Computed values

interstitial H in amorphous In-Nb oxide (In:Nb = 5:1) / r²SCAN (remark: a learned potential made the glass; not checked against measurements; in r2SCAN it would probably ionise first at some sites) / spread (1σ) over sites in the smallest single-hop diffusion barrier of H among the cations, charge state -1: 0.34 eV
vacancy on the Si site near the interface of the ZrO2/SiO2 layers on Si(001), 7.2 Å into the Si from interface 1, the upper (001) face of Si against SiO2, at a site bonded to 4 Si / r²SCAN (remark: one site in one model; a nearby site is lower; a lower state of another sort isn't counted; the same calculation in HSE06 missed its lab check) / E(+1/0) − EV, with EV of Si: 0.09 eV
hydroxylated monoclinic (-111) HfO2 with surface densities of 2.3 × 10¹⁴ cm⁻² terminal OH, 2.3 × 10¹⁴ cm⁻² bridging OH and 2.3 × 10¹⁴ cm⁻² H2O, O atom (in C5H7O2; bonded to C; accepting 3 H bonds from O) of reacted acetylacetone (enol) (split into C5H7O2 (on Hf) and H (on O)), coverage 0.76 per nm² / r2SCAN ΔSCF on r2SCAN+rVV10 geometries (remark: its lab check passed, but had no case like this; other products may be lower) / O 1s binding energy (referenced to the vacuum level of the adsorbate-free surface, calibrated to one measured line): 536.21 eV / ΔBE(O 1s) vs. the substrate peak: 1.48 eV / initial-state contribution to the O 1s core-level shift relative to the substrate peak: 0.72 eV / final-state contribution to the O 1s core-level shift relative to the substrate peak: 0.76 eV
hydroxylated α-cristobalite SiO2(101) (single silanols, 4.9 OH/nm²), band of the bend of OH bonded to Si (mixed with the Si-O stretch of OH bonded to Si; motion of the slab's own bonds; the higher in wavenumber of 2 such; 3 modes per cell) at the reacting site before the step O-SiMe3* + Si2Cl6 → O-Si(SiCl3)Cl2* + SiMe3Cl (earlier: SiMe3(NMe2) binds at O-H and loses NMe2 as HNMe2; SiCl3 = trichlorosilyl), 1.6 nm² cell / GGA-PBEsol (remark: not checked against measurements; rough, from few k-points) / in-plane infrared intensity Ix + Iy per cell: 270 km/mol
clean Cu(111), C atom (in C2H5; bonded to 3 H and C; one of 2 alike) of the adsorbed product of the step ZnEt* → Zn* + Et* (earlier: ZnEt2 dissociates at its bond to Et), coverage 1.14 per nm² / RPBE ΔSCF on r2SCAN+rVV10 geometries (remark: its lab check passed, but had no case like this; the product may have lower forms) / BE(C 1s) relative to the Fermi edge with single-line experimental calibration: 284.44 eV
Si0.5Ge0.5(100) with coadsorbed OH (on every dimer Si) and H (on every dimer Ge) in an alternating-side pattern along the row, etch step (*Ge)2(*GeH)Si(OH) + HF(g) + HF(g) → (*Ge)(*GeH)SiF(OH) + *GeH + HF(g) (HF breaking the Si-Ge back bond, with a second HF as the proton's relay), at the Si that starts bonded to O at 1.66, Ge at 2.39, Ge at 2.39 and Ge at 2.46 Å, whose 2.39 Å bond breaks, 1.22 nm² cell / r2SCAN+rVV10 (remark: not checked against measurements; a better way to the gas may need less; one random arrangement of the alloy) / energy required to desorb the volatile reaction product: 0.38 eV
zinc-blende InAs [F-43m], interstitial Ni / r2SCAN+rVV10 / minimum Ni–As interatomic distance in charge state +1: 2.37 Å
palladium silicide [P-62m, No. 189], solute Mg atoms, rich limits set by the pure elements or spontaneous vacancies, ignoring other compounds / RPBE on r2SCAN geometries (remark: the same calculation in r2SCAN missed its lab check; this route is in doubt) / Pd-rich equilibrium activation enthalpy of diffusion via V_Pd, with its most stable site as the zero of energy: 4.35 eV / equilibrium activation energy for diffusion by the Pd vacancy mechanism, relative to its most stable site (Si-rich limit): 1.49 eV
freestanding rutile-type TiO2 (P42/mnm) nanosheet with (110) faces and a thickness of 4 cation layers, 2×1 cell, with 1 × (O replaced by 2 Cl) on each face per 38 Å² cell / r2SCAN+rVV10 (remark: not checked against measurements; the k-mesh can miss a band edge) / depth of the bulk conduction band minimum below the mean vacuum level of the two faces: 5.93 eV
aqueous-phase reaction of OH⁻ and N(CH3)4⁺ with the silicon cluster model SiHF2-SiH3 that breaks the Si–Si bond, 3 further explicit waters, etchant at 1 mol/L, its parts already together, associative path / r2SCAN-D4/SMD//B3LYP-D4 (remark: this method missed its lab check; no saddle was found, so a constrained structure stands in for it) / Gibbs free energy change at 25 °C from the separated reactants to transition state 1 (Si-O bond-forming step): 25.6 kJ/mol
β-Ga2O3 [C2/m], Li on Ga's site next to S on O's site, charge +1, spin 1/2, on the Ga site with 4 O at a mean 1.84 Å and the O site with 3 Ga at a mean 1.91 Å, about C1 symmetry, nucleus: Ga with 5 O at 1.93 to 2.07 Å and 1 S at 2.38 Å, 2.38 Å from the atom with the most spin / PBEsol on HSE06 geometries (remark: this charge is never the stable one; the isotropic part lacks core polarization) / ⁶⁹Ga isotropic hyperfine coupling: -51.4 MHz / anisotropic part (A∥ − a_iso)/2 of the ⁶⁹Ga hyperfine interaction: -0.87 MHz
gallium nitride [P6_3mc, No. 186], knocked-on nitrogen atom, wurtzite structure, bonded to 4 Ga, 192-atom cell at 0 K, kicked about 3° off [11-20], 38° from pointing at a bonded neighbour, on a line that passes 0.2 Å from the N atom 3.2 Å ahead, one trajectory after a recoil of 15.7 eV / RPBE on r2SCAN geometries (remark: not checked against measurements) / trajectory's peak potential energy above that of the defect-free crystal: 12.43 eV
Sc in place of one Rh atom 1.8 Å below the Rh(100) surface / RPBE on rescaled rev-vdW-DF2 geometries (remark: the same calculation in rev-vdW-DF2 missed its lab check on pure metals) / ΔE_sub (Sc from Sc(s), Rh to Rh(s)): -2.16 eV / energy of the impurity at this site relative to the same kind of site 3.7 Å deep (negative means more stable here): -0.33 eV
In-Ga-Zn oxide (amorphous, 5:1:6 metal atomic ratio), O atom (bonded to 1 In, 1 Ga and 1 Zn; 3.06 Å from the defect) at interstitial H (charge -1; as H on metal; nearest metals In at 1.8 Å, In at 1.9 Å, In at 2.8 Å, Ga at 3.1 Å and In at 3.5 Å) / HSE06 on r2SCAN geometries (remark: such values missed their lab check; a learned potential made the glass; usually not the lowest form at this charge; includes a lasting rearrangement of the glass) / electric quadrupole coupling constant C_Q of the O-17 nucleus: 5.95 MHz
gaseous Mg(OAc), name: (acetato)magnesium / G0W0@ωB97X-D3(BJ)//ωB97X-D3(BJ) (remark: not checked against measurements) / binding energy of the occupied level numbered 1 from the HOMO, degenerate sets counted once: 7.1 eV / binding energy of the occupied level numbered 2 from the HOMO, degenerate sets counted once: 11.2 eV / binding energy of the occupied level numbered 3 from the HOMO, degenerate sets counted once: 12.0 eV / binding energy of the occupied level numbered 4 from the HOMO, degenerate sets counted once: 14.0 eV / binding energy of the occupied level numbered 5 from the HOMO, degenerate sets counted once: 14.6 eV / binding energy of the occupied level numbered 6 from the HOMO, degenerate sets counted once: 16.1 eV
Zn2SnO4 (P4122), with 12.5% of Zn replaced by Al (3.1 × 10^21 cm^-3), periodic array of neutral dopants, site beside 6 O, at the undoped r2SCAN lattice, no spin-orbit coupling / LAK on r2SCAN geometries (remark: not checked against measurements) / Fermi level relative to the conduction band minimum in the rigid-band model of the undoped host with the same number of electrons: 1.902 eV / D(EF) for rigid bands of the pure host at matched electron density: 3.5e+21 per eV per cm³
clean Si(001)-(2×1) capped with a single atomic layer of P, neutral Te atom on Si's site, 2.36 nm² cell / HSE06-D3(BJ)//r2SCAN+rVV10 (remark: r2SCAN+rVV10 missed its lab check) / E_seg(9→2), negative = favourable: -1.26 eV / segregation energy from the ninth to the third atomic layer (under a dimer row), negative if favourable: -0.14 eV / ΔE(9→6), negative when favorable: -0.03 eV
BN [F-43m], Mg on B's site next to a vacancy of B, charge -1, spin 1/2, about C1 symmetry, nucleus: B with 4 N at 1.50 to 1.58 Å, 1.53 Å from the atom with the most spin / r2SCAN on HSE06 geometries (remark: the ground state is unsure; in a test radical the isotropic part was over 25% off the all-electron value) / isotropic hyperfine parameter a for ¹¹B: -17.9 MHz / A_dip(¹¹B) (A∥ = A_iso + 2A_dip): 2.14 MHz
amorphous InGaO_x (In/Ga = 1/5), Ga atom (bonded to 5 O at 1.88 to 2.02 Å), defect-free, quenched sample 4 / r²SCAN (remark: such values missed their lab check; a learned potential made the glass) / C_Q(⁷¹Ga): -7.7 MHz / ηQ: 0.68
BH2 adsorbed on Ru(0001) precovered with 1.3 hfac per nm², 1.59 nm² cell, hfac: hexafluoroacetylacetonate / r2SCAN+rVV10//rev-vdW-DF2 (remark: the same calculation in rev-vdW-DF2 missed its lab check on clean surfaces; the clean surface's cell may differ in width) / weakening of adsorption relative to the clean surface (positive if weaker): -0.05 eV
Si3N4/Al0.25Ga0.75N stack with interfaces on the polar Al0.25Ga0.75N faces, Si atom (bonded to 4 N at 1.71 to 1.87 Å; 1.9 Å from the defect's centre; 1.2 Å into the amorphous Si3N4 from the interface at the N face (000-1) of Al0.25Ga0.75N) at an N dangling bond (backed by two Ga and one Al) (charge -1; 0.7 Å into the Al0.25Ga0.75N from the interface at the N face (000-1) of Al0.25Ga0.75N) in a stack / r2SCAN ΔSCF on HSE06 geometries (remark: atoms' shifts narrowly missed their lab check; one small model of the interface; the defect has rebonded away from its first site; the frozen core made Si's shifts 12% too large in test molecules) / Si 2p core-level shift (CLS) referenced to the same atom in the defect-free cell: -0.45 eV
wurtzite AlN with 16.7% Ca and 16.7% Hf on the cation sublattice, (0001) film at -2% biaxial strain, one quasi-random Al32Ca8Hf8N48 cell, uniform polarization reversal through the layered hexagonal structure / HSE06 on r2SCAN+rVV10 geometries / calculated energy band gap (at the transition state): 2.28 eV
Al8SbAs7 [F-43m, No. 216], tin incorporated on the antimony sublattice (Sn_Sb), an ordered alloy, in the growth that favours it most, with chemical potentials relative to the elements of 0 eV for Sn and -0.54 eV for Sb / r2SCAN with HSE06 band edges (remark: not checked against measurements) / ΔEf(q = 0) with the Fermi energy at the VBM: 1.29 eV / ΔEf(q = -1) with the Fermi energy at the VBM: 2.10 eV / defect formation energy E^f for a mid-gap Fermi level: 1.28 eV
3C-silicon carbide, phosphorus–vacancy defect pair (P_Si–V_C), 3C polytype, charge +2, spin 1/2, about C3v symmetry, nucleus: P with 3 C at 1.82 Å, part of the defect and with the most spin / HSE (remark: the isotropic part lacks core polarization) / ³¹P Fermi contact hyperfine constant: 1028 MHz / ³¹P dipolar HFC A_dip (A∥ = A_iso + 2A_dip): 142 MHz
the aqueous cleavage of the Si-O bond of SiF3-OSi(OH)3 (a cluster model of SiO2) by H3PO4, no further explicit waters, etchant at 1 mol/L, associative path / PBE0-D3(BJ)/SMD//B3LYP-D4 (remark: this method missed its lab check; in ωB97M-V/SMD it lies below a neighboring minimum, so is no barrier from that side) / relative Gibbs energy of TS2 (hydrogen transfer, 25 °C, separated reactants as zero): 40.3 kJ/mol
C substituting for Si at the tetragonal MoSi2(110)/N-terminated TiN(111) coincidence interface, substituting for Si 1.3 Å from the interface plane, one solute atom per 0.71 nm², matched at 4:9 surface cells, rotated by 0.1°, TiN strained by 0.9% and 0.6% / r²SCAN (remark: not checked against measurements; an idealized interface, with no sites tried inside the TiN; the solute relaxes over 1 Å off that site) / impurity segregation energy with respect to a substitutional lattice site in bulk MoSi2 (negative if bound): -1.49 eV
interstitial O atom in the vicinity of the a-Al2O3/a-SiO2 interface, 0.5 Å into the amorphous Al2O3 from interface 2, bonded to 1 O + 1 Si at charge +1, bonded to 1 Al + 1 Si at charge -2 / r²SCAN (remark: one site in one model; the defect moves or rebonds away from this site; the same calculation in HSE06 missed its lab check) / (-1/-2) charge transition level above the VBM of amorphous Al2O3: 1.41 eV
gas-phase ion-pair formation e⁻ + Co(CO)2(NO)(NMe3) → Co(CO)2(NMe3)⁺ + NO⁻ + e⁻ / r2SCAN-D4//ωB97X-D3(BJ) (remark: not checked against measurements) / Eth (thermochemical, 0 K): 8.47 eV
I-precovered (6.8 nm⁻²), Al-terminated θ-CuAl2(001) with adsorbed AlCl3, 1.46 nm² cell / r2SCAN+rVV10//rev-vdW-DF2 (remark: the same calculation in rev-vdW-DF2 missed its lab check on clean surfaces; the surface itself rearranges) / binding energy to the surface (negative if bound): -0.83 eV
near-interfacial Si-site C in the SiO2/4H-SiC(11-20) system, 2.3 Å into the 4H-SiC from interface 1, at a site bonded to 4 C, Fermi level at the VBM of 4H-SiC, against graphite and Si / HSE (remark: one site in one model; not checked against measurements) / ΔEf, charge state +1: 3.90 eV / ΔEf, charge state 0: 3.56 eV
gas-phase oxidative addition of SiH2Cl2 to Mo(CH2CHCHCH2)2 to form MoH(CH2CHCHCH2)2(SiHCl2) / ωB97X-D3(BJ) (remark: the bond is only partly broken in the product) / q(Mo) (Hirshfeld, product): 0.44 e
cubic BN (F-43m) doped with Si on 1.56% of the B sites (1.3×10²¹ cm⁻³), periodic array of neutral dopants, at the undoped r2SCAN lattice, no spin-orbit coupling / LAK on r2SCAN geometries (remark: the same calculation in HSE06 missed its lab check) / Drude effective mass of the dopant-free host with as many conduction electrons, modelled with rigid bands: 0.426 m₀ / unscreened ħω_p (undoped host, rigid bands, same electron concentration): 2.07 eV